DFT results

| Compound | Space group | System | Theory | Remark | Result |
|---|---|---|---|---|---|
| H-transfer step from adsorbed CH3C(O)CHCHCHCH to the Rh(211) surface, CH3C(O)CHCHCHCH* → CH3C(O)CHCHCHC* + H* | - | - | harmonic transition-state theory on optB88-vdW//rev-vdW-DF2 | the same calculation in rev-vdW-DF2 missed its lab check on barriers | log10 of the forward rate constant in s⁻¹ (200 °C) 10.2; log10 of the forward rate constant in s⁻¹ (300 °C) 10.7; log10 of the forward rate constant in s⁻¹ (400 °C) 11.1; log10 of the backward rate constant in s⁻¹ (300 °C, per site at unit coverages) 4.5 |
| non-crystalline In-Zn oxide of metal composition In:Zn = 5:1 | - | O atom (bonded to 3 In and 1 Zn at 1.92 to 2.23 Å), defect-free, quenched sample 2 | HSE06 on r²SCAN geometries | such values missed their lab check; a learned potential made the glass | quadrupole coupling C_Q of ¹⁷O -1.70 MHz |
| amorphous WO3 with 4.1 × 10¹⁴ OH/cm² (model of W native oxide) | - | reaction [C4H12NSi]H* + Ru(EtCp)2 → [C4H12NSi]Ru(EtCp)* + EtCpH (Ru(EtCp)2 = bis(ethylcyclopentadienyl)ruthenium) at a full inhibitor layer of bis(dimethylamino)dimethylsilane (bound by SiMe2(NMe2)2 + 2 H* → SiC4H13N* + C2H7N; 2.0 per nm²), 1.46 nm² cell, gas at 10 Pa | transition-state theory on r²SCAN+rVV10 | not checked against measurements; a structure isn't fully relaxed; from a constrained structure, not a true saddle; one patch of a glass that a learned potential made; with estimated vibrations | Arrhenius activation energy of the reaction from the adsorbed state (250 °C) 4.81 eV; log10 of the prefactor of the reaction from the adsorbed state in s⁻¹ (250 °C) 13.2; log10 of the rate constant of the reaction from the adsorbed state in s⁻¹ (250 °C) -33.2; log10 of the reaction probability per collision (250 °C) -44.7 |
| LuAl3 | Pm-3m | Al self-interstitial | DFT-r2SCAN | another form has nearly the same energy | relaxation volume (216-site supercell) 24.8 Å³; distance from the defect atom to the nearest Al atom 2.60 Å |